DFT results

DFT-PBE predicts that TiVGe (space group Pnma) has a cell volume per atom of 15.2 Å³ per atom.